First-principles data

With RPBE ΔSCF on r²SCAN+rVV10 geometries, we obtain for a surface Mo atom (bonded to 10 Mo, and to O and Mo of the adsorbate; level with the adsorbate-free surface's top heavy atom; one of 2 alike) beside reacted MoO2Cl2 (split into ClMo (on Mo), 2 × O (on Mo) and Cl (on Mo)) on bare (110)-oriented molybdenum surface (surface coverage 0.89 nm⁻²) (remark: its lab check passed, but had no case like this; other products may be lower) a Mo 3d5/2 binding energy (referenced to the Fermi level, calibrated to one measured line) of 227.65 eV and a XPS chemical shift of Mo 3d5/2 from the substrate component of -0.25 eV.